DFT results

FeIr2Ge (Fm-3m)
functional: GGA-PBEsol
energy of formation: 0.01 eV/atom